First-principles data

Formula & Space group & Method & Incompressibility [GPa] \\
\hline
KAl₂GeAs & P2/m & r2SCAN+rVV10 & 45 \\
AlHf₃S₆ & C2/m & r2SCAN+rVV10 & 63 \\
SbSe & Cmce & r2SCAN+rVV10 & 31 \\
TlGe₂Te₃ & P3̄1m & r2SCAN+rVV10 & 31 \\